Calculated properties

Ti3InN [C2/m], (010) surface, 4.1 Å film | MACE-MPA-0 (machine-learned potential) | surface energy per unit area 1.45 J/m^2
WFePt2 [I4/mmm], (100)-oriented surface, d_slab = 5.7 Å | vdW-DF-C09 (remark: doubtful: it includes the strain energy of another functional's geometry) | surface energy per unit area 3.33 J/m^2
AgInBi [Immm], (001)-oriented surface, d_slab = 5.9 Å | hybrid DFT (HSE06) (remark: doubtful: it includes the strain energy of another functional's geometry) | surface energy per unit area 0.62 J/m^2
Ti4MoIr3 [I4/mmm], (100)-oriented surface, d_slab = 8.8 Å | DFT (PBEsol) | surface energy per unit area 2.51 J/m^2
TbAl2Ge2 [P-3m1], (11-20) surface, 4.2 Å film | DFT (PBEsol) | surface energy per unit area 1.05 J/m^2
LiAlSi2O6 [C2/c], (001)-oriented surface, d_slab = 9.8 Å | r2SCAN+D3(BJ) | surface energy per unit area 1.82 J/m^2
Sr2Pt2InSn3 [Cm], (010)-oriented surface, d_slab = 6.6 Å | PET-MAD-S 1.6 (machine-learned potential) | surface energy per unit area 0.95 J/m^2
Pt2Al3 [P-3m1], (11-20)-oriented surface, d_slab = 4.2 Å | DFT (PBEsol) | surface energy per unit area 1.61 J/m^2